DFT results

[RPBE] diffusion of the interstitial C along the coincidence interface of RuAl(110) with N-terminated TiN(111), near-coincidence 13:21 cell, rotated through 11.3°, TiN layer under 1.7% and -1.2% in-plane strain (remark: the same calculation in r2SCAN missed its lab check; an idealized interface): E_segr vs the same defect in bulk RuAl (<0 = bound) = -0.29 eV
[PBEsol] diffusion of the interstitial H along the Σ9 (221)[1-10] symmetric tilt grain boundary in CsCl-type RuAl (remark: not checked against measurements): E_segr vs the same defect in bulk RuAl (<0 = bound) = -0.44 eV